compound, symmetry, system, functional, result
rock-salt lithium chloride, -, "(110) biaxial strain, ε = +1.5%", PBEsol, lowest ω_opt(Γ) (< 0 if imaginary) 175.4 cm⁻¹
PdCuSnSb, P3m1, on the lattice of PdAuSnSb, r²SCAN, N(E) within ~0.2 eV of EF 0.402 states/eV per atom; average vF 8.716 10⁵ m/s; intraband plasma frequency ωp (isotropic average) 6.474 eV; in-plane Drude plasma frequency 6.894 eV; unscreened plasma frequency along c 5.541 eV; orientation-averaged ρλ product 11.22 10⁻¹⁶ Ω m²